{"compound": "amorphous InGaZnO₄ with a low mass density of 5.24 g cm⁻³", "system": "Zn atom (bonded to 4 O; 3.70 Å from the defect) at interstitial H (charge -1; as H on metal; nearest metals Zn at 1.7 Å, Zn at 1.8 Å, In at 3.1 Å, In at 3.4 Å and Zn at 3.7 Å)", "method": "DFT-r2SCAN", "remark": "such values missed their lab check; a learned potential made the glass; the structure isn't a minimum in HSE06; usually not the lowest form at this charge; includes a lasting rearrangement of the glass", "quadrupole coupling C_Q of ⁶⁷Zn [MHz]": 26.2, "field-gradient asymmetry η": 0.39}
{"compound": "In-Zn-O in the amorphous phase (In:Zn at. ratio 1:3)", "system": "Zn atom (bonded to 4 O; to 3 O without the defect; 3.89 Å from the defect) at interstitial H (charge -1; as a hydroxyl; nearest metals Zn at 2.4 Å, In at 2.5 Å, Zn at 2.6 Å, In at 2.6 Å and Zn at 2.8 Å)", "method": "HSE06 on r²SCAN geometries", "remark": "such values missed their lab check; a learned potential made the glass; metals trap two of the electrons, and in HSE06 such forms are almost never as stable as charge +1; includes a lasting rearrangement of the glass", "quadrupole coupling C_Q of ⁶⁷Zn [MHz]": -24.2}
{"compound": "a-InGaZnO (In:Ga:Zn = 1:3:6)", "system": "Zn atom (bonded to 4 O at 1.92 to 2.17 Å), undefected host, quenched structure no. 3", "method": "DFT-r2SCAN", "remark": "such values missed their lab check; a learned potential made the glass", "quadrupole coupling C_Q of ⁶⁷Zn [MHz]": 29.7, "field-gradient asymmetry η": 0.41}
{"compound": "a-InGaZnO (In:Ga:Zn = 1:1:4)", "system": "Zn atom (bonded to 5 O at 1.95 to 2.38 Å), undefected host, quenched structure no. 3", "method": "r²SCAN with semicore states", "remark": "such values missed their lab check; a learned potential made the glass", "quadrupole coupling C_Q of ⁶⁷Zn [MHz]": 24.4}